DFT results

SrLaAgZn [#6]
functional: r²SCAN
cell parameter a: 4.099 Å
lattice constant b: 4.812 Å
unit-cell edge length c: 6.338 Å
mass density: 5.609 g cm⁻³
mean distance to the closest neighbouring atom: 3.071 Å

Li2Ge2Se3 [#12]
functional: GGA-PBEsol
average volume per atom: 23.2 A^3/atom

W2Ta3Ni [#123]
functional: rev-vdW-DF2
electronic density of states near the Fermi level (within about 0.2 eV): 0.951 states/eV per atom

NiCu7 [#139]
functional: HSE
theoretical bandgap energy: 0.00 eV

ZrV2Se4Te2 [#156], spins ferromagnetic
functional: mBEEF
magnetization M: 0.26 Bohr magnetons per atom

PbGe9 [#119], +1% biaxial strain in the (100) plane
functional: GGA-PBEsol
electronic density of states near the Fermi level (within about 0.2 eV): 0.103 states/eV per atom
total energy per atom referenced to zero strain: 1.459 meV/atom
average of the two in-plane principal stresses (tension taken as positive): 1.045 GPa

ilmenite NiTiO3 [#148], +2% uniaxial strain along [0001], other dimensions held
functional: PBEsol+DMFT
long-time d-shell moment in the paramagnet (maximum over sites): 1.863 μ_B
largest instantaneous d-shell magnetic moment: 1.904 μ_B

CrNi7 [Fm-3m]
functional: MACE-MPA-0 (machine-learned potential)
E_form: 0.03 eV/atom

LiScPdNi [F-43m], on the lattice of MgScPdNi
functional: r²SCAN
magnetization M: 0.00 Bohr magnetons per atom

In3Se4 [#166], at 4 GPa
functional: rVV10
average volume per atom: 24.5 A^3/atom

TaOsAgO6 [P312]
functional: MACE-MPA-0 (machine-learned potential)
average volume per atom: 13.4 A^3/atom

SrAuNi4 [#187]
functional: DFT-LDA
magnetization M: 0.24 Bohr magnetons per atom

Hg3Cd3SSe5 [#156]
functional: GGA-PBEsol
average volume per atom: 28.1 A^3/atom

BaSnBi2 [Cmcm]
functional: r²SCAN
cell parameter a: 4.894 Å
lattice constant b: 12.55 Å
unit-cell edge length c: 9.194 Å
mass density: 7.927 g cm⁻³
mean distance to the closest neighbouring atom: 3.298 Å
shortest Ba–neighbor distance in the first coordination shell: 3.539 Å

PdPt2Si4 [R-3m]
functional: v2-sregTM
electronic density of states near the Fermi level (within about 0.2 eV): 0.330 states/eV per atom

C2H12Ga2N2 [P21/c], at 4 GPa
functional: rVV10
remark: doubtful
hole effective mass (harmonic mean over directions): 1.703 m_e

RbZn2I5 [C2]
functional: SOGGA
remark: doubtful
hole effective mass (harmonic mean over directions): 0.976 m_e

Rb2AgF5 [#123], -1.5% uniaxial strain along [100]
functional: LAK
electronic density of states near the Fermi level (within about 0.2 eV): 0.612 states/eV per atom

CuAl2O4 [P-42m]
functional: PBEsol+D3
remark: doubtful: it includes the strain energy of another functional's geometry
E_form: -2.09 eV/atom
experiment: CuAl2O4 (Fd-3m): formation enthalpy = -1823 kJ/mol (298 K)

TiFeSi2 [#225], on the lattice of MnFeSi2
functional: GGA-PBEsol
magnetization M: 0.49 Bohr magnetons per atom

LaPd2Al2 [#129]
functional: HSE
average volume per atom: 19.7 A^3/atom

Na2Zn2SbAs [#115]
functional: GGA-PBEsol
E_form: -0.18 eV/atom

Nb4Au [#69], -2.4% uniaxial strain along [001]
functional: r²SCAN
cell parameter a: 3.472 Å
lattice constant b: 4.452 Å
unit-cell edge length c: 22.86 Å
mass density: 10.69 g cm⁻³
mean distance to the closest neighbouring atom: 2.823 Å
shortest Au–neighbor distance in the first coordination shell: 2.823 Å

Cr2B3 [#63], +0.5% uniaxial strain along [010]
functional: r²SCAN
first-shell B bond distance (max.): 1.765 Å
avg. transverse strain εT: -0.105 %

MnPt4Cd3 [#47]
functional: GGA-PBEsol
E_form: -0.30 eV/atom

SrOsF6 [#148], on the lattice of BaOsF6
functional: HSE
magnetization M: 0.25 Bohr magnetons per atom

CaAu5Si2 [#71]
functional: r²SCAN
electronic density of states near the Fermi level (within about 0.2 eV): 0.293 states/eV per atom

CrRhPtPd [#99]
functional: HSE
average volume per atom: 14.3 A^3/atom

Na3SiH7 [#127]
functional: PET-MAD-S 1.6 (machine-learned potential)
lowest zone-center optical phonon frequency (negative if imaginary): -227.9 cm^-1

NbMoW5 [#8], +1.5% biaxial strain in the (001) plane
functional: GGA-PBEsol
remark: doubtful: it relaxed to a cell whose proportions differ from the given one's by over 8%
average volume per atom: 16.1 A^3/atom

BiNbO4 [C2/c], -1.5% biaxial strain in the (010) plane
functional: GGA-PBEsol
total energy per atom referenced to zero strain: 5.657 meV/atom
average of the two in-plane principal stresses (tension taken as positive): -4.551 GPa

CuAgF2 [#51]
functional: SevenNet-0 (machine-learned potential)
remark: doubtful: it relaxed to a cell whose proportions differ from the given one's by over 8%
E_form: -0.86 eV/atom